DFT results

[rev-vdW-DF2] formation of surface-bound C6H6 and O from adsorbed cyclo[CH(O)CHCHCHCHCH] on Mo(111) (remark: this method missed its lab check): transition-state energy relative to the adsorbed reactant = 0.25 eV
[rev-vdW-DF2] reaction Ir(MeCp)(cod)* → Ir(cyclo[CCH2CH2CHCHCH2CH2CH])(MeCp)* + H* on Ir(111) precovered with 5.6 NH per nm², 1.61 nm² cell, cod: 1,5-cyclooctadiene (remark: this method missed its lab check on clean surfaces' barriers; the layer has a lower arrangement that the search missed; the search may have missed a lower arrangement of the layer): transition-state energy relative to the adsorbed reactant = 1.15 eV
[r2SCAN+rVV10//rev-vdW-DF2] reaction dmpd* → CH3C(CH)CHC(CH2)CH3* + H* on Ru(10-15), dmpd: 2,4-dimethylpentadienyl (remark: the same calculation in rev-vdW-DF2 missed its lab check): transition-state energy relative to the adsorbed reactant = 0.82 eV
[rev-vdW-DF2] SiH3* → SiH2* + H* on the Si-terminated C54-TiSi2(111) surface (remark: this method missed its lab check): transition-state energy relative to the adsorbed reactant = 0.20 eV
[rev-vdW-DF2] the reaction CF3CO* → CF3* + CO* on Rh(111) (remark: this method missed its lab check): transition-state energy relative to the adsorbed reactant = 1.38 eV